Simulation summary

cubic HfIrMnZr [F-43m], neutral Mn vacancy, Mn-rich growth conditions
functional: r²SCAN
E_f: 0.02 eV